Q: What does HISS give for O-deficient site (V_O) with 2 F added, close to the monoclinic HfO2(001)/a-SiO2 interface (within monoclinic HfO2, 5.9 Å away from interface no. 1) (remark: one site in one model; involves a charge at which the stack's own anions bond to each other; its depth differs with its charge; the same calculation in HSE06 missed its lab check)?
A: The transition level above valence band of monoclinic HfO2 (+2/+1) is 1.67 eV.